{"compound": "Al_Ga with added F near the a-Al2O3/a-InGaZnO4 interface", "system": "6.3 angstroms inside the InGaZnO4 (amorphous) from interface 1", "method": "DFT-r2SCAN", "remark": "one site in one model; includes a wider rearrangement of the stack; not checked against measurements", "binding energy of F relative to interstitial F at 6.3 Å into the amorphous InGaZnO4, positive for bound, E_F at the a-InGaZnO4 CBM [eV]": -0.57}